Computed values

- ZrNb₂Mo₂ (Cmcm, #63): PET-MAD-S 1.6 (machine-learned potential) (remark: without LO-TO splitting) highest optical phonon frequency at Γ 210 1/cm
- Ta₂AlC MAX phase: r2SCAN DOS near E_F (about ±0.4 eV) 0.297 states/eV per atom
- SrCaNI (112̄0) (R3̄m, #166), film thickness 5.8 Å: HISS calculated energy band gap 1.5 eV
- Co₂Pt₂Ni₃ (C2/m, #12): EAM (force field) atomic volume 12 Å^3/atom
- Mg3ZnIn (C2/m), (100) surface, 10.0 Å film: PBEsol surface energy γ 0.7 J m-2
- Mg2NiAg (Fm-3m): LDA DOS near E_F (about ±0.4 eV) 0.400 states/eV per atom
- double perovskite Sr₂CeIrO₆: r2SCAN net spin moment 0.1 μB/atom
- MgZn6Se5Te2 (R3m), Au substituting for Zn (site 2 of 6), 1 in 18: MACE-MPA-0 (machine-learned potential) energy of substitution 1.2 eV
- NbMo3W2CN5 (Pm): PBEsol atomic volume 10 Å^3/atom
- ordered Hg₀.₅Zn₀.₅C₂N₂Se₂ (P1, #1), neutral N interstitial, 28-site supercell, all Δμ = 0 relative to the elemental phases: LDA (remark: doubtful: it includes the strain energy of another functional's geometry) E_form 2.4 eV
- V₃B₄ (010) (Immm, #71), film thickness 6.0 Å: r2SCAN net spin moment 0.3 μB/atom
- Zr3RhCu2Al3 (P-62m): vdW-DF3-opt1 (remark: doubtful: it includes the strain energy of another functional's geometry) heat of formation -0.6 eV per atom
- CaSn₂Bi₂ (R3̄m, #166): PBEsol DOS near E_F (about ±0.2 eV) 0.098 states/eV per atom
- ordered Sr₀.₈Ca₀.₂Te (110) (I4/mmm, #139), film thickness 6.6 Å: HSE06 ionization potential 5.2 eV
- ordered Na₀.₅Li₀.₅BeP (112̄0) (P3̄m1, #164), film thickness 7.3 Å: HSE06 calculated energy band gap 2.2 eV
- NbWPd2Si2 (P21/m), (010) surface, 7.4 Å film: TM DOS near E_F (about ±0.2 eV) 0.679 states/eV per atom